Simulation summary

Ni3VS4 (space group P-43m)
functional: r2SCAN meta-GGA
ε1 at 633 nm: 11
Im(ε) at 633 nm: 7.6

Ta3RuPt2 (space group Pmma)
functional: r2SCAN meta-GGA
ε1 at 633 nm: -3.1
Im(ε) at 633 nm: 28

V₂RhSrO₈ (space group P-3m1, #164)
functional: r2SCAN meta-GGA
ε1 at 633 nm: 4.6
Im(ε) at 633 nm: 0.89

Ti₃HfC₂ (space group P-3m1, #164)
functional: r2SCAN meta-GGA
ε1 at 633 nm: 2.2
Im(ε) at 633 nm: 11

Al₂ZnSr (space group Cmcm, #63)
functional: r2SCAN meta-GGA
ε1 at 633 nm: 0.48
Im(ε) at 633 nm: 26

AuAg₂Pd (space group P4/mmm, #123)
functional: r2SCAN meta-GGA
ε1 at 633 nm: -10
Im(ε) at 633 nm: 13

La2Pt3Si5 (space group Ibam)
functional: r2SCAN meta-GGA
ε1 at 633 nm: 5.1
Im(ε) at 633 nm: 17

BaYPd2Ga2 (space group P-3m1)
functional: r2SCAN meta-GGA
ε1 at 633 nm: -4.7
Im(ε) at 633 nm: 9.2

Ni₁₆La₇ (space group I-42m, #121)
functional: r2SCAN meta-GGA
ε1 at 633 nm: 3.4
Im(ε) at 633 nm: 24

Heusler Zn₂AuCu (space group Fm-3m, #225)
functional: r2SCAN meta-GGA
ε1 at 633 nm: -14
Im(ε) at 633 nm: 1.9

LaBi3 (space group I4/mmm)
functional: r2SCAN+rVV10
ε1 at 633 nm: -10
Im(ε) at 633 nm: 16

RhSrGeN (space group P4/nmm, #129)
functional: r2SCAN meta-GGA
ε1 at 633 nm: 6.3
Im(ε) at 633 nm: 12

Y6Si2PSe3 (space group C2/m)
functional: r2SCAN meta-GGA
ε1 at 633 nm: 5.2
Im(ε) at 633 nm: 9.2

La3Rh3Sn (space group Cmcm)
functional: r2SCAN meta-GGA
ε1 at 633 nm: 2.8
Im(ε) at 633 nm: 19

Al₂NiSi (space group Pnma, #62)
functional: r2SCAN meta-GGA
ε1 at 633 nm: -0.74
Im(ε) at 633 nm: 30

LaCa₂SiN (space group P4/mmm, #123)
functional: r2SCAN meta-GGA
ε1 at 633 nm: 9.8
Im(ε) at 633 nm: 8.1

Au₃Mg₅ (space group P6₃/mcm, #193)
functional: r2SCAN meta-GGA
ε1 at 633 nm: -23
Im(ε) at 633 nm: 13

Ni₂Co (space group Cmcm, #63)
functional: r2SCAN meta-GGA
ε1 at 633 nm: -11
Im(ε) at 633 nm: 24

Sc2TiN3 (space group I4/mmm)
functional: r2SCAN meta-GGA
ε1 at 633 nm: 3.6
Im(ε) at 633 nm: 1.6

SrPdSi (space group P213)
functional: r2SCAN meta-GGA
ε1 at 633 nm: 1.4
Im(ε) at 633 nm: 19

InNi₅Se (space group P4/mmm, #123)
functional: r2SCAN meta-GGA
ε1 at 633 nm: -10
Im(ε) at 633 nm: 18

BiRhBa₃ (space group Pm-3m, #221)
functional: r2SCAN+rVV10
ε1 at 633 nm: 4.5
Im(ε) at 633 nm: 13

ZnAu₂Sb (space group R-3m, #166)
functional: r2SCAN meta-GGA
ε1 at 633 nm: -25
Im(ε) at 633 nm: 22

Sc2HfNi4Ge4 (space group Immm)
functional: r2SCAN meta-GGA
ε1 at 633 nm: 6.0
Im(ε) at 633 nm: 19

Co₅TaTi₄ (space group P4/mmm, #123)
functional: r2SCAN meta-GGA
ε1 at 633 nm: 13
Im(ε) at 633 nm: 19

SnNi₅As (space group P4/mmm, #123)
functional: r2SCAN meta-GGA
ε1 at 633 nm: -6.6
Im(ε) at 633 nm: 18

Sr2Ru3B5 (space group C2)
functional: r2SCAN meta-GGA
ε1 at 633 nm: 7.8
Im(ε) at 633 nm: 12

Cu₄Mg₂Ca₃ (space group C2/m, #12)
functional: r2SCAN meta-GGA
ε1 at 633 nm: -12
Im(ε) at 633 nm: 7.4

Al₂Pd₃Zr₃ (space group P6₃/mcm, #193)
functional: r2SCAN meta-GGA
ε1 at 633 nm: 2.7
Im(ε) at 633 nm: 27

Bi₄AgPt₃Sr₂ (space group P-4m2, #115)
functional: r2SCAN+rVV10
ε1 at 633 nm: -2.2
Im(ε) at 633 nm: 11

IrZn2 (space group I4/mmm)
functional: r2SCAN meta-GGA
ε1 at 633 nm: -1.8
Im(ε) at 633 nm: 21

GaMgCa (space group P-62m, #189)
functional: r2SCAN meta-GGA
ε1 at 633 nm: -7.0
Im(ε) at 633 nm: 21